DFT results

At the r2SCAN+U+rVV10 level, WP5O15 [P2_1/m] shows a tungsten electric field gradient (Vzz) of -20.5 ×10²¹ V/m² and an EFG asymmetry (W) of 0.49.

At the r2SCAN level, Gd2In [P6_3/mmc] shows an indium electric field gradient (Vzz) of 1.74 ×10²¹ V/m², an EFG asymmetry (In) of 0.00, an In quadrupolar coupling constant CQ (absolute value) of 32.5 MHz and a highest In NQR frequency of 5.41 MHz.

At the r2SCAN+rVV10 level, Sr3Ca3As4P2 [P-62m] shows a strontium electric field gradient (Vzz) of -2.25 ×10²¹ V/m², an EFG asymmetry (Sr) of 0.08, a Sr quadrupolar coupling constant CQ (absolute value) of 16.6 MHz, a highest Sr NQR frequency of 2.76 MHz, a calcium electric field gradient (Vzz) of -1.16 ×10²¹ V/m² and an EFG asymmetry (Ca) of 0.01.

According to r2SCAN, Pd2Ag2Bi [C2/m] has a palladium electric field gradient (Vzz) of 3.52 ×10²¹ V/m², an EFG asymmetry (Pd) of 0.97, a Pd quadrupolar coupling constant CQ (absolute value) of 56.2 MHz, a highest Pd NQR frequency of 14.9 MHz, a silver electric field gradient (Vzz) of 3.21 ×10²¹ V/m² and an EFG asymmetry (Ag) of 0.17.

At the r2SCAN level, ZrNiCu4 [F-43m] shows a zirconium electric field gradient (Vzz) of 0.00 ×10²¹ V/m², a nickel electric field gradient (Vzz) of 0.00 ×10²¹ V/m², a copper electric field gradient (Vzz) of -2.77 ×10²¹ V/m², an EFG asymmetry (Cu) of 0.00, a Cu quadrupolar coupling constant CQ (absolute value) of 14.7 MHz and a highest Cu NQR frequency of 7.37 MHz.

At the r2SCAN+rVV10 level, Na2AgAsSe4 [I-4] shows a selenium electric field gradient (Vzz) of 49.2 ×10²¹ V/m² and an EFG asymmetry (Se) of 0.23.

According to r2SCAN, LaPtZn2Al [Imm2] has a lanthanum electric field gradient (Vzz) of 10.4 ×10²¹ V/m², an EFG asymmetry (La) of 0.18, a La quadrupolar coupling constant CQ (absolute value) of 51.7 MHz, a highest La NQR frequency of 11.0 MHz, an aluminum electric field gradient (Vzz) of 1.55 ×10²¹ V/m² and an EFG asymmetry (Al) of 0.83.

At the r2SCAN level, Sr2NiGa3Ge4 [P-4m2] shows a strontium electric field gradient (Vzz) of -1.54 ×10²¹ V/m², an EFG asymmetry (Sr) of 0.57, a Sr quadrupolar coupling constant CQ (absolute value) of 11.4 MHz, a highest Sr NQR frequency of 1.84 MHz, a nickel electric field gradient (Vzz) of -1.58 ×10²¹ V/m² and an EFG asymmetry (Ni) of 0.00.

According to r2SCAN+rVV10, InSnTe2 [R-3m] has an indium electric field gradient (Vzz) of 0.10 ×10²¹ V/m², an EFG asymmetry (In) of 0.00, an In quadrupolar coupling constant CQ (absolute value) of 1.82 MHz, a highest In NQR frequency of 0.303 MHz, a tin electric field gradient (Vzz) of -0.62 ×10²¹ V/m² and an EFG asymmetry (Sn) of 0.00.

At the r2SCAN level, TiPd2Au [P4/mmm] shows a titanium electric field gradient (Vzz) of 2.22 ×10²¹ V/m², an EFG asymmetry (Ti) of 0.00, a Ti quadrupolar coupling constant CQ (absolute value) of 13.3 MHz, a highest Ti NQR frequency of 2.84 MHz, a palladium electric field gradient (Vzz) of -5.58 ×10²¹ V/m² and an EFG asymmetry (Pd) of 0.00.

At the r2SCAN+rVV10 level, VBr3F6 [P-1] shows a vanadium electric field gradient (Vzz) of -2.80 ×10²¹ V/m², an EFG asymmetry (V) of 0.09, a V quadrupolar coupling constant CQ (absolute value) of 3.53 MHz and a highest V NQR frequency of 0.755 MHz.

According to r2SCAN, SrNi3 [Pmmn] has a strontium electric field gradient (Vzz) of -8.95 ×10²¹ V/m², an EFG asymmetry (Sr) of 0.25, a Sr quadrupolar coupling constant CQ (absolute value) of 66.0 MHz and a highest Sr NQR frequency of 10.9 MHz.

At the r2SCAN level, La2SeSF2 [P4mm] shows a fluorine electric field gradient (Vzz) of 0.65 ×10²¹ V/m² and an EFG asymmetry (F) of 0.18.

At the r2SCAN+U level, KFePdF6 [P312] shows a fluorine electric field gradient (Vzz) of -7.05 ×10²¹ V/m² and an EFG asymmetry (F) of 0.92.

According to r2SCAN, LaCu2Al9 [I4_1/amd] has a lanthanum electric field gradient (Vzz) of -1.66 ×10²¹ V/m², an EFG asymmetry (La) of 0.00, a La quadrupolar coupling constant CQ (absolute value) of 8.29 MHz, a highest La NQR frequency of 1.78 MHz, a copper electric field gradient (Vzz) of -0.62 ×10²¹ V/m² and an EFG asymmetry (Cu) of 0.31.

At the r2SCAN+U level, Ti4O5 [I4/m] shows a titanium electric field gradient (Vzz) of -4.85 ×10²¹ V/m², an EFG asymmetry (Ti) of 0.70, a Ti quadrupolar coupling constant CQ (absolute value) of 29.0 MHz and a highest Ti NQR frequency of 5.89 MHz.